First-principles data

[ωB97M-V//r2SCAN+rVV10] amorphous SiO₂ with an OH coverage of 4.1 nm⁻², etch step (*O)2SiF2 + HF(g) + H2O(g) → (*O)SiF3 + *OH + H2O(g) (HF breaking the Si-O back bond, with H2O as the proton's relay; once the site has reacted with 1 HF), 1.45 nm² cell, Si site starting with 1.57 and 1.58 Å bonds to F and 1.59 and 1.61 Å bonds to O (remark: not checked against measurements; one patch of a glass that a learned potential made; one site of one small amorphous model; the surface is metastable, as it has a lower form): co-adsorption energy of both molecules before reaction (negative if bound) = -1.31 eV, energy of the separated products relative to the separated reactants = -0.60 eV, E(adsorbed products) − E(separated reactants) = -1.10 eV, product desorption energy = 0.50 eV